[r2SCAN+rVV10] AsCdO₆Sb in P312: ρ = 6.32 g cm⁻³, formation energy ΔEcp relative to the most competing phases = 20 meV atom⁻¹, cohesive energy per atom = 4.22 eV/atom
[DD-r2SCANH] Na₂SiO₃ (sodium metasilicate) in Cmc2₁: calculated band gap = 8.4 eV